Computed values

wurtzite ZnO with 50% Ca on the cation sublattice, zero stress, single Zn24Ca24O48 SQS, homogeneous polarization switching via the nonpolar h-BN-like phase by r2SCAN+rVV10 => V/N_cation at the transition state 27.28 Å3, c/a ratio at the transition state 1.276, calculated bandgap energy (at the transition state) 2.3 eV